DFT results

Crystal & System & Functional & Remark & Interaction energy (1.4 Å apart) [eV] & Interaction energy (1.5 Å apart) [eV] & Interaction energy (1.6 Å apart) [eV] \\
\hline
an isolated pair of neutral Be and Co atoms & lowest electronic state found, relative to the separate atoms & scalar-relativistic PBE0 & not checked against measurements & 1.566 & 0.634 & 0.098 \\